r2SCAN on HSE06 geometries run on zinc blende GaAs (F-43m, no. 216), W_i defect, +2 charge state, spin-1, near-C_3v symmetry finished: summed spin population Σρ(As) = 0.48 electrons, summed spin population Σρ(Ga) = 0.14 electrons, summed spin population Σρ(W) = 1.38 electrons